crystal, symmetry, case, functional, result, measured
2H-PbI2, P-3m1, biaxially strained by -3% in the (0001) plane, rev-vdW-DF2, lattice constant a 4.434 Å; lattice constant c 7.222 Å, "unstrained PbI2 (P-3m1): a = 4.557, c = 6.979 Å (298 K)"
Pd4S, P-421c, "(001) facet, film thickness 8.3 Å", PBEsol, surface energy 1.57 J/m², -